Task: estimate the r²SCAN+rVV10 result for triclinic molybdenum oxide tetrachloride (MoOCl4) in P-1.
Answer: conduction-band density-of-states effective mass 10 m_0, effective density of states at the conduction band edge at 300 K 8.1e+20 per cm³, E_CB2 − E_CB1 0.01 eV, m_h* 6.7 m_0, hole DOS effective mass 9.4 m_0 and N_v at 300 K 7.3e+20 per cm³

Q: What does r²SCAN+U give for La2NiRuO6 in R-3?
A: The conduction-band density-of-states effective mass is 2.4 m_0, the effective density of states at the conduction band edge at 300 K is 9.2e+19 per cm³, the separation between the lowest conduction band and the next one of the same spin is 0.24 eV, the opposite-spin CB edge relative to the overall CB minimum is 1.29 eV, the m_h* is 7.7 m_0 and the hole DOS effective mass is 9.7 m_0.

Task: estimate the r²SCAN+rVV10 result for hexagonal CsLaTe2 in P63/mmc.
Answer: conduction-band density-of-states effective mass 1.4 m_0, effective density of states at the conduction band edge at 300 K 4e+19 per cm³, E_CB2 − E_CB1 0.19 eV, m_h* 1.1 m_0, hole DOS effective mass 3.6 m_0 and N_v at 300 K 1.7e+20 per cm³

Q: What does r²SCAN+rVV10 give for monoclinic In2P2S6 in Pc?
A: The conduction-band density-of-states effective mass is 2.6 m_0, the effective density of states at the conduction band edge at 300 K is 1e+20 per cm³, the E_CB2 − E_CB1 is 0.18 eV, the m_h* is 1.1 m_0, the hole DOS effective mass is 1.8 m_0 and the N_v at 300 K is 6e+19 per cm³.